Simulation summary

Q: What does optB88-vdW give for the TiRhCuSn (110) surface (#216) (8.8 Å film)?
A: The work function is 4.51 eV.

Q: What does r2SCAN meta-GGA give for Ga substituting for In in YScInAl (P4mm) (1 in 8)?
A: The lattice constant a is 3.556 Å, the lattice constant c is 7.149 Å, the mean distance from the doped site to its 14 nearest neighbours is 3.289 Å and the change in volume per atom is -0.942 %.

Q: What does r2SCAN meta-GGA give for K2CoF2Br2 (#12)?
A: The largest spin moment on one atom is 2.669 μB.

Q: What does r2SCAN+D3(BJ)-ATM give for a neutral N vacancy (site 4 of 8) in Sc2InAl5N8 (Pm) (32-atom cell) (remark: doubtful)?
A: The net spin moment of the cell is 0.500 μB and the largest spin moment on one atom is 0.070 μB.

Q: What does r2SCAN+D3(BJ) give for a sheet of Hf4SSe6Te (Cm) (1 layer)?
A: The formation energy is -1.44 eV/atom.

Q: What does HSE06 hybrid DFT give for Mg2BiPO6 (Cmcm)?
A: The lattice constant a is 7.813 Å, the lattice constant b is 11.99 Å and the lattice constant c is 5.277 Å.

Q: What does r2SCAN+SOC give for Hf substituting for W in Ta3W (P4/mmm) (1 in 8)?
A: The density of states within about 0.4 eV of the Fermi level is 1.098 states/eV per atom.

Task: estimate the r2SCAN+SOC result for the V2Rh3 (001) surface (#71) (6.9 Å film).
Answer: work function 4.13 eV

Task: estimate the DFT (PBEsol) result for the Mn6Co5Ga (010) surface (#65) (6.0 Å film).
Answer: density of states within about 0.2 eV of the Fermi level 1.259 states/eV per atom and largest spin moment on one atom 3.248 μB

Q: What does optPBE-vdW give for the Sc7Co2Se2 (010) surface (#44) (20.7 Å film)?
A: The density of states within about 0.2 eV of the Fermi level is 0.962 states/eV per atom.

Q: What does PBEsol+SOC give for Cs4RhO4 (#12)?
A: The largest spin moment on one atom is 1.520 μB and the largest orbital moment on one atom, in size is 0.091 μB.

Q: What does HSE12s+SOC give for a (0001)-cut slab of InSn3 (about 11 Å thick, with Ga for the outermost In)?
A: The work function is 4.17 eV.

Q: What does DFT (PBEsol) give for a Hg dopant on an Ag site (5-fold site) in Ag6SiSO8 (#141) (1 in 12)?
A: The substitution energy is 0.01 eV.

Q: What does PBEsol+U give for an Ag dopant on a Zn site in Be3ZnSe4 (#215) (1 in 8) (remark: doubtful)?
A: The net spin moment of the cell is 0.000 μB and the largest spin moment on one atom is 0.000 μB.

Q: What does r2SCAN meta-GGA give for a P dopant on an As site (site 1 of 3) in Ba2AuCu3As4 (#21) (1 in 12)?
A: The lattice constant a is 6.336 Å, the lattice constant b is 6.347 Å, the lattice constant c is 10.24 Å, the mean distance from the doped site to its 4 nearest neighbours is 2.415 Å and the change in volume per atom is -0.593 %.

Task: estimate the DFT (PBEsol) result for CaCu2GaGe (#44).
Answer: formation energy -0.33 eV/atom